First-principles data

| Compound | Case | Theory | Remark | Result |
|---|---|---|---|---|
| elementary step SiClN(C(CH₃)(NCH₃))(CH₃)* → Cl* + SiN(C(CH₃)(NCH₃))(CH₃)* on Sc/Si-terminated ScSi(010), axis setting c < a < b | - | r2SCAN+rVV10//rev-vdW-DF2 | the same calculation in rev-vdW-DF2 missed its lab check; no saddle was found on the path | activation energy along the proposed path, from the adsorbed reactant 0.00 eV |
| elementary step Pt(PF₃)₂* + * → Pt(PF₃)* + PF₃* on Pt(111) | - | rev-vdW-DF2 | this method missed its lab check; the barrier may be far too high, as the top wasn't joined to the reactant; no saddle, as the path falls straight to the products | activation energy along the proposed path, from the adsorbed reactant 0.33 eV |
| Mo(acac)3* -> Mo(acac)2* + acac* on Mo(110), acac precoverage 1.1 per nm² | 1.75 nm² cell, acac: acetylacetonate | RPBE//rev-vdW-DF2 | the layer rearranges into a higher form than its reference, and a lower one may exist; the barrier may be far too high, as the path may not begin at the reactant's lowest pose; close to its periodic image, so may depend on the cell's size; the search may have missed a lower arrangement of the layer; no saddle, and the path may rise further | activation energy along the proposed path, from the adsorbed reactant 0.48 eV |
| Ta(NH₂)(HF)F₄* → Ta(NH₂)F₄* + HF* on the N-terminated ε-TaN(10-11) surface | - | r2SCAN+rVV10//rev-vdW-DF2 | the same calculation in rev-vdW-DF2 missed its lab check; freeing the products takes more than this barrier; no saddle was found on the path; a reactant or product has no intact minimum | activation energy along the proposed path, from the adsorbed reactant 0.08 eV |
| the reaction AlH3I* → AlH2I* + H* on Al/Cu-terminated θ-CuAl2(101) | - | rev-vdW-DF2 | this method missed its lab check; no saddle was found on the path | activation energy along the proposed path, from the adsorbed reactant 0.11 eV |
| reaction Al(C2H5)2(acac)* → Al(C2H5)2* + acac* on Al/Cu-terminated η2-CuAl(001) (axes b < c < a) | acac: acetylacetonate | rev-vdW-DF2 | this method missed its lab check; no saddle, and the path may rise further | activation energy along the proposed path, from the adsorbed reactant 1.39 eV; Ea,app along the proposed path (gas-phase reactant as reference) -0.89 eV |
| ligand dissociation Al(CH₃CH(CH₂)CH₃)2F(ad) → Al(CH₃CH(CH₂)CH₃)F(ad) + CH₃CH(CH₂)CH₃(ad) on NiAl(100) (Al-terminated) | - | optB88-vdW//rev-vdW-DF2 | the same calculation in rev-vdW-DF2 missed its lab check; the barrier may be far too high, as the top wasn't joined to the reactant; no saddle, as the path falls straight to the products | activation energy along the proposed path, from the adsorbed reactant 0.34 eV; Ea,app along the proposed path (gas-phase reactant as reference) -2.23 eV |
| SiH₃CH₃* dissociation to SiH₂CH₃* + H* on the (111) face of Si-terminated CoSi₂ carrying 6.3 CH₂CHCH₂ per nm² | periodic surface cell of 1.12 square nanometres | rev-vdW-DF2 | this method missed its lab check on clean surfaces' barriers; the surface itself rearranges; the search may have missed a lower arrangement of the layer; no saddle was found on the path | activation energy along the proposed path, from the adsorbed reactant 2.16 eV; Ea,app along the proposed path (gas-phase reactant as reference) 1.82 eV |